First-principles data

According to scalar-relativistic r²SCAN, an isolated pair of neutral B and Ca atoms (lowest electronic state found) has a highest occupied molecular orbital energy at a separation of 0.8 Å of -3.90 eV, a highest occupied molecular orbital energy at a separation of 0.9 Å of -3.88 eV, a highest occupied molecular orbital energy at a separation of 1 Å of -3.92 eV, a highest occupied molecular orbital energy at a separation of 1.1 Å of -3.92 eV, a highest occupied molecular orbital energy at a separation of 1.2 Å of -3.80 eV and a highest occupied molecular orbital energy at a separation of 1.3 Å of -3.53 eV.